Al3SmPb2O8 (Pn-3m), Zr atom occupying a Sm lattice site; r2SCAN with HSE06 band edges (remark: further charges may be stable; The perfect crystal gains by a distortion that a defect or a carrier set off in another calculation, so it is probably unstable at 0 K, and these numbers are for the undistorted form); unpaired electron count excluding 4f shells at charge +1: 0.00; unpaired electron count excluding 4f shells at charge 0: 1